Computed values

[r2SCAN] Ti4RhGa3 (space group P4/mmm, #123): formation energy = -0.50 eV per atom
[r2SCAN+rVV10] Tl4HoTm3S8 (space group R-3m): formation energy = -1.74 eV per atom
[r2SCAN+rVV10] GaSAt (space group P21/c, #14): formation energy = -0.59 eV per atom
[r2SCAN] La2PtGa7 (space group P-4m2, #115): formation energy = -0.71 eV per atom
[r2SCAN] Ca2In7Sn2 (space group C2/m, #12): formation energy = -0.24 eV per atom
[r2SCAN] Mn2ZnGa (space group P4/mmm, #123): formation energy = -0.19 eV per atom
[r2SCAN+rVV10] Cs3Zr7BCl20 (space group R-3c, #167): formation energy = -2.24 eV per atom
[r2SCAN+rVV10] U2H2BrCl3 (space group P3m1, #156): formation energy = -1.62 eV per atom